We ran r²SCAN+rVV10 on tin(II) bromide (space group Pnma, orthorhombic) and found that its highest zone-centre vibrational wavenumber excluding the longitudinal-optical (LO) shift is 179 cm-1, its dominant Raman peak position (120–400 cm⁻¹ window) is 145 cm-1, its absolute Raman efficiency of the dominant line in the 120–400 cm⁻¹ window is 2348.1 10⁻⁹ per cm and steradian, its Raman efficiency summed over all non-longitudinal modes between 120 and 400 cm⁻¹ is 2834.2 10⁻⁹ per cm and steradian and its Raman area ratio A_peak/A_total (strongest peak within 120–400 cm⁻¹ over full spectrum) is 40 %.
When cesium hafnium chloride (space group Fm3̄m, cubic) is calculated with r²SCAN+rVV10, the highest zone-centre vibrational wavenumber excluding the longitudinal-optical (LO) shift is 330 cm-1, the dominant Raman peak position (120–400 cm⁻¹ window) is 168 cm-1, the absolute Raman efficiency of the dominant line in the 120–400 cm⁻¹ window is 209.1 10⁻⁹ per cm and steradian, the Raman efficiency summed over all non-longitudinal modes between 120 and 400 cm⁻¹ is 308.0 10⁻⁹ per cm and steradian and the Raman area ratio A_peak/A_total (strongest peak within 120–400 cm⁻¹ over full spectrum) is 63 %.
When Na1 Tl3 (space group P2/m, monoclinic) is calculated with DFT (r2SCAN), the highest zone-centre vibrational wavenumber excluding the longitudinal-optical (LO) shift is 128 cm-1 and the min. optical phonon freq. is -7 cm-1.
When cesium cyanate (space group P4mm, tetragonal) is calculated with DFT (r2SCAN), the highest zone-centre vibrational wavenumber excluding the longitudinal-optical (LO) shift is 2210 cm-1, the absolute Raman efficiency of the dominant line in the 120–400 cm⁻¹ window is 0.0 10⁻⁹ per cm and steradian and the Raman efficiency summed over all non-longitudinal modes between 120 and 400 cm⁻¹ is 0.0 10⁻⁹ per cm and steradian.
We ran DFT (r2SCAN) on CdPtF6 (space group R-3) and found that its highest zone-centre vibrational wavenumber excluding the longitudinal-optical (LO) shift is 613 cm-1, its wavenumber of the most intense Raman band is 613 cm-1, its Raman scattering efficiency of the strongest peak above 50 cm⁻¹ is 238.5 10⁻⁹ per cm and steradian, its Raman efficiency summed over all non-longitudinal modes above 50 cm⁻¹ is 618.8 10⁻⁹ per cm and steradian and its Raman peak area ratio A_strongest/A_total for non-LO modes above 50 cm⁻¹ is 39 %.
We ran r²SCAN+rVV10 on Li3 S4 Ta1 (space group P4̄3m, cubic) and found that its highest zone-centre vibrational wavenumber excluding the longitudinal-optical (LO) shift is 466 cm-1, its dominant Raman peak position (120–400 cm⁻¹ window) is 207 cm-1, its absolute Raman efficiency of the dominant line in the 120–400 cm⁻¹ window is 305.7 10⁻⁹ per cm and steradian, its Raman efficiency summed over all non-longitudinal modes between 120 and 400 cm⁻¹ is 358.9 10⁻⁹ per cm and steradian and its Raman area ratio A_peak/A_total (strongest peak within 120–400 cm⁻¹ over full spectrum) is 53 %.
We ran DFT (r2SCAN) on Al2 Ir1 Li3 (space group R3m, rhombohedral) and found that its highest zone-centre vibrational wavenumber excluding the longitudinal-optical (LO) shift is 508 cm-1, its min. optical phonon freq. is 63 cm-1 and its phonon ω_rms is 294 cm-1.
We ran r²SCAN+rVV10 on Ga2 I8 Mg1 (space group C2/m, monoclinic) and found that its highest zone-centre vibrational wavenumber excluding the longitudinal-optical (LO) shift is 250 cm-1, its wavenumber of the most intense Raman band is 143 cm-1, its Raman scattering efficiency of the strongest peak above 50 cm⁻¹ is 1403.3 10⁻⁹ per cm and steradian, its Raman efficiency summed over all non-longitudinal modes above 50 cm⁻¹ is 2846.2 10⁻⁹ per cm and steradian and its Raman peak area ratio A_strongest/A_total for non-LO modes above 50 cm⁻¹ is 49 %.
When TaH2 (space group P63mc) is calculated with DFT (r2SCAN), the highest zone-centre vibrational wavenumber excluding the longitudinal-optical (LO) shift is 1571 cm-1, the min. optical phonon freq. is 106 cm-1 and the frequency of H vibrating in phase with its periodic images is 1262 cm-1.
We ran r²SCAN+rVV10 on SiCH₂Br₂ (space group Cc, monoclinic) and found that its highest zone-centre vibrational wavenumber excluding the longitudinal-optical (LO) shift is 3041 cm-1, its dominant Raman peak position (120–400 cm⁻¹ window) is 366 cm-1, its absolute Raman efficiency of the dominant line in the 120–400 cm⁻¹ window is 144.6 10⁻⁹ per cm and steradian, its Raman efficiency summed over all non-longitudinal modes between 120 and 400 cm⁻¹ is 321.1 10⁻⁹ per cm and steradian and its Raman area ratio A_peak/A_total (strongest peak within 120–400 cm⁻¹ over full spectrum) is 19 %.
We ran DFT (r2SCAN) on Ba2 H6 Na1 Tc1 (space group Fm3̄m, cubic) and found that its highest zone-centre vibrational wavenumber excluding the longitudinal-optical (LO) shift is 1591 cm-1, its frequency of the most intense IR-active mode is 1330 cm-1, its fraction of the total IR intensity in the strongest line is 76 %, its integrated intensity of the strongest infrared band is 5644 km/mol per formula unit and its total IR intensity per unit volume is 54.79 km/mol per Å³.
When Li1 Nb1 Ru2 (space group Fm3̄m, cubic) is calculated with DFT (r2SCAN), the highest zone-centre vibrational wavenumber excluding the longitudinal-optical (LO) shift is 454 cm-1, the min. optical phonon freq. is 147 cm-1 and the phonon ω_rms is 251 cm-1.
When fluorite-type rhodium dihydride is calculated with DFT (r2SCAN), the highest zone-centre vibrational wavenumber excluding the longitudinal-optical (LO) shift is 1040 cm-1, the min. optical phonon freq. is 392 cm-1 and the frequency of H vibrating in phase with its periodic images is 785 cm-1.
When GdZrH4 (space group P4/mmm) is calculated with DFT (r2SCAN), the highest zone-centre vibrational wavenumber excluding the longitudinal-optical (LO) shift is 1238 cm-1, the min. optical phonon freq. is 140 cm-1 and the frequency of H vibrating in phase with its periodic images is 1096 cm-1.
When dibasic lead sulfate (space group P2₁/m, monoclinic) is calculated with r²SCAN+rVV10, the highest zone-centre vibrational wavenumber excluding the longitudinal-optical (LO) shift is 1139 cm-1, the dominant Raman peak position (120–400 cm⁻¹ window) is 143 cm-1, the absolute Raman efficiency of the dominant line in the 120–400 cm⁻¹ window is 377.2 10⁻⁹ per cm and steradian, the Raman efficiency summed over all non-longitudinal modes between 120 and 400 cm⁻¹ is 637.0 10⁻⁹ per cm and steradian and the Raman area ratio A_peak/A_total (strongest peak within 120–400 cm⁻¹ over full spectrum) is 31 %.
When YTiO3Cl (space group C2/m) is calculated with DFT (r2SCAN), the highest zone-centre vibrational wavenumber excluding the longitudinal-optical (LO) shift is 762 cm-1, the dominant Raman peak position (120–400 cm⁻¹ window) is 121 cm-1, the absolute Raman efficiency of the dominant line in the 120–400 cm⁻¹ window is 885.3 10⁻⁹ per cm and steradian, the Raman efficiency summed over all non-longitudinal modes between 120 and 400 cm⁻¹ is 1492.4 10⁻⁹ per cm and steradian and the Raman area ratio A_peak/A_total (strongest peak within 120–400 cm⁻¹ over full spectrum) is 36 %.